Computed values

compound & symmetry & case & method & electronic DOS in a window of about ±0.4 eV centered on the Fermi energy [states/eV per atom] \\
\hline
monoclinic Pd₆Au₂Ag & #12 & neutral Au vacancy, 36-atom host supercell & r²SCAN+SOC & 1.169 \\